Calculated properties

Within HISS, Al2C [P63/mmc] is found to have a near-Fermi-level density of states (DOS, window half-width ≈ 0.4 eV) of 0.011 states/eV per atom. Within r²SCAN, Hg substituting for Ga (site 1 of 3) in Ga5AlN6 [Pmm2] (1 in 20) is found to have an energy of substitution of 5.51 eV. A neutral hafnium monovacancy in Hf2Mn3Ge [R-3m, rhombohedral] (24-atom supercell) was studied in PBEsol, where its near-Fermi-level density of states (DOS, window half-width ≈ 0.4 eV) equals 1.155 states/eV per atom. Within PBEsol, As substituting for Ge in Fe4IrCoGe2 [P-4m2] (1 in 8) (remark: doubtful) is found to have a total magnetic moment per cell of 40.02 Bohr magnetons.